InGa7Se8 in P3m1; PBE+D3(BJ); hole conductivity effective mass (directional harmonic mean): 0.191 m0
YScGa₄N₆ in Cm, #8; DFT (PBEsol); hole conductivity effective mass (directional harmonic mean): 1.458 m0
Ba₂AsVO₆ in P4/mmm, #123, using the Ba₂SbVO₆ cell parameters; r2SCAN meta-GGA; total magnetic moment per atom: 0.05 μ_B/atom
Cs₂PbSnCl₆ in P4/mmm, #123; DFT (PBE); lowest zone-center optical phonon frequency (negative if imaginary): -73.99 cm⁻¹
GaCu2InO4 in P-3m1; DFT (PBE) (remark: doubtful); hole conductivity effective mass (directional harmonic mean): 3.123 m0
GeScSbSe₄ in I-4m2, #119, under uniaxial strain of +2.4% in the [001] direction, other dimensions fixed; DFT (PBEsol); E_strained − E_unstrained: 5.147 meV/atom; uniaxial normal stress (compression negative): 2.723 GPa
SbSe3 in P4/mmm; DFT (PBE); electronic DOS in a window of about ±0.2 eV centered on the Fermi energy: 0.559 states/eV per atom
cubic niobium carbide; DFT (PBEsol); electronic DOS in a window of about ±0.2 eV centered on the Fermi energy: 0.361 states/eV per atom; average electron speed at the Fermi level: 8.205 10⁵ m/s; Voigt–Reuss–Hill shear modulus: 213.7 GPa; E_Hill: 524.9 GPa; C11: 718.8 GPa; C12: 123.3 GPa [experiment: shear modulus = 182 GPa, Young's modulus = 580 GPa, C11 = 620 GPa (rock salt, single crystal), C12 = 200 GPa (rock salt, single crystal)]
SnSSe in R3m, #160; PBE+D3(BJ); electronic DOS in a window of about ±0.2 eV centered on the Fermi energy: 0.322 states/eV per atom; average electron speed at the Fermi level: 5.570 10⁵ m/s; C11: 107.6 GPa; C12: 43.55 GPa; C13: 32.49 GPa; C33: 65.21 GPa
molybdenum disulfide, sheet; HSE06@PBE (remark: doubtful: the step to a band edge, which was taken from another method's bands, may not hold here); calculated VBM–CBM gap: 2.47 eV
manganese disulfide in Pa-3, #205; MACE-MPA-0 (machine-learned potential); average volume per atom: 13.7 A^3/atom
NiAgCu2 in P2/m; PET-OMat-S (machine-learned potential); average volume per atom: 13.0 A^3/atom
BST50 in Fm-3m, #225; r²SCAN+rVV10; average volume per atom: 12.3 A^3/atom
GeSiC2 in P3m1; MACE-MPA-0 (machine-learned potential); average volume per atom: 11.5 A^3/atom
Hf₃NbO₈ in Amm2, #38, under uniaxial strain of -3% in the [010] direction; DFT (PBE) (remark: doubtful: it includes the strain energy of another functional's geometry); E_strained − E_unstrained: 13.75 meV/atom
NaSb in P63/mmc, started as NiAs type; DFT (PBE); crystallographic density Dx: 4.105 g/cm^3; ⟨dNN⟩: 2.986 Å; unit-cell parameter a: 4.906 Å; unit-cell parameter c: 5.620 Å; shortest Na–X distance (X any atom): 2.810 Å [experiment: NaSb (monoclinic, P21/c): density = 4.03 g/cm³ (calculated from crystal structure)]